## CoNi₄Cu₅ in C2/m
r²SCAN results
atomic volume: 11 Å3/atom

## V2Pt in Fmmm
r²SCAN results
atomic volume: 14 Å3/atom

## Hf2Fe2Cu in C2/c
r²SCAN results
atomic volume: 15 Å3/atom

## Ba₄SrCaO₆ in C2/m
MACE-MPA-0 (machine-learned potential) results
atomic volume: 20 Å3/atom

## Li₂PtBr₆ in P3̄1m
MACE-MPA-0+D3(BJ) (machine-learned potential) results
atomic volume: 25 Å3/atom

## Fe₅Co in P2/m
r²SCAN results
atomic volume: 12 Å3/atom

## In₃GaTeSeS₂ in Pm
r²SCAN results
remark: doubtful: it relaxed to a cell whose proportions differ from the given one's by over 8%
atomic volume: 28 Å3/atom

## Ga₂AlPAs₂ in Imm2
HSE06 results
atomic volume: 22 Å3/atom

## SrInSnH in P3m1
HSE06 results
atomic volume: 25 Å3/atom

## NpI₃ in P6₃/m
PBEsol results
remark: not the ground state
atomic volume: 36 Å3/atom

## Zn₂Al₃InSi₂N₈ in C2
HSE06 results
atomic volume: 11 Å3/atom

## NaLi₅O₆ in R32
OFR2 results
atomic volume: 9 Å3/atom